FePdB2 in Imma by r2SCAN+rVV10 -> magnetic moment per atom 0.27 μ_B/atom
rutile-type TaO2 by optB88-vdW -> average DOS within approximately ±0.2 eV of the Fermi level 0.383 states/eV per atom
Ti2MoCo6Ni3 in R3m by r2SCAN -> B0 245 GPa
Mg2YSbO6 in R3, +1.2% shear deformation between [0001] and [1-100] by TASK -> CBM effective mass 0.62 m₀
BaCoC2O6 in R-3m, NM calculation by r2SCAN+rVV10 -> average DOS within approximately ±0.4 eV of the Fermi level 0.245 states/eV per atom
AuAg2S2 in C2/m by HSE06 (remark: doubtful: it includes the strain energy of another functional's geometry) -> heat of formation 0.00 eV per atom
CoSb2-type IrN2, -1.5% equibiaxial strain in (100) by PBEsol -> mean atomic volume 8.9 Å³ per atom
HgMg4Se2Te3 in R3m, -1.6% uniaxial strain along [11-20] by PBEsol -> directionally averaged hole effective mass (harmonic mean) 0.228 m₀, E_strain 0.964 meV per atom, uniaxial stress (+ tensile, − compressive) -0.626 GPa
Zr4TiNbN6 in Amm2 by PET-OMat-S (machine-learned potential) -> B0 236 GPa
KCa2BiO5 in Immm by PBEsol -> mean atomic volume 15.4 Å³ per atom
Mn6Fe3Co2Ni in Cm, 67% unlike-species pairs, Cm ordering by r2SCAN -> average DOS within approximately ±0.4 eV of the Fermi level 1.272 states/eV per atom
CoNi5 in C2/m, +2% equibiaxial strain in (001) by MEAM (force field) -> mean atomic volume 11.3 Å³ per atom
SnHg3S4 in P-43m by HSE06 -> calculated Eg 1.02 eV
CuInBr4 in C2/m, +1.2% biaxial strain in the (100) plane by r2SCAN+D3(BJ) -> longest Cu bond length in the first coordination shell 2.707 Å, lattice strain perpendicular to the (100) planes -0.799 %
In6CN2 in C2/m by BLYP -> average DOS within approximately ±0.2 eV of the Fermi level 0.243 states/eV per atom
Pt2NiZn in I4/mmm, no spin by r2SCAN -> cell length a 3.911 Å, unit cell dimension c 7.095 Å, mass density 15.74 g/cm^3, mean nearest-neighbor separation 2.640 Å
Pb5SnS5Te in P3m1 by SevenNet-l3i5 (machine-learned potential) -> mean atomic volume 29.1 Å³ per atom
Ba3SrPb2O6 in P-3m1 by PBEsol -> calculated smallest valence-to-conduction band gap at the same k-point 2.641 eV
MgPd4Cu4 in I4/mmm by vdW-DF2 -> calculated Eg 0.00 eV
HfPd9Ga2 in P4/mmm by PET-MAD-S 1.6 (machine-learned potential) -> heat of formation -0.63 eV per atom
RuZrTaN2 in R3m by PET-OMat-S (machine-learned potential) -> GH 86.16 GPa, Hill-averaged Young's modulus 232.4 GPa, single-crystal elastic constant C11 361.7 GPa, single-crystal elastic constant C12 218.3 GPa, single-crystal elastic constant C13 179.5 GPa, single-crystal elastic constant C33 422.6 GPa
Pb7S3SeTe3 in R3m by PBEsol -> heat of formation -0.46 eV per atom
CSe2 in Pnma by LDA -> CBM effective mass 1.41 m₀
AgCuCdSiS4 in I-4 by r2SCAN -> cell length a 5.556 Å, unit cell dimension c 10.66 Å, mass density 4.444 g/cm^3, mean nearest-neighbor separation 2.264 Å
CsCuBr2I in I4/mmm, constrained to the CsAgBr2I lattice by GAM -> single-crystal elastic constant C11 17.15 GPa, single-crystal elastic constant C12 7.88 GPa, single-crystal elastic constant C13 3.90 GPa, single-crystal elastic constant C33 20.75 GPa, single-crystal elastic constant C44 -1.62 GPa
Sc5As4S in I4/mmm by PBEsol (remark: without LO-TO splitting) -> highest phonon wavenumber at q = 0 (without LO–TO splitting) 300 cm^-1
Li4Sr4Bi3Sb in I4mm, -0.75% uniaxial strain along [100] by BLYP+D3(BJ) (remark: doubtful) -> directionally averaged hole effective mass (harmonic mean) 0.203 m₀
VNi5 in C2/m by HSE06 -> heat of formation 0.00 eV per atom
CeSeF in P6_3/mmc, constrained to the CeSF lattice by r2SCAN -> average DOS within approximately ±0.2 eV of the Fermi level 1.711 states/eV per atom, spin polarisation near the Fermi level 99.73 %, max. atomic spin moment ms 0.955 μ_B
In5C3N in P6_3mc by PET-MAD-S 1.6+D3(BJ) (machine-learned potential) (remark: without LO-TO splitting) -> highest phonon wavenumber at q = 0 (without LO–TO splitting) 610 cm^-1
WPO4F in C2/c by r2SCAN -> shortest W–neighbor distance in the first coordination shell 1.993 Å, longest W bond length in the first coordination shell 2.004 Å
W2ReTe4Se2 in P3m1 by rVV10 (remark: doubtful) -> spin polarisation near the Fermi level 2.98 %, max. atomic spin moment ms 0.107 μ_B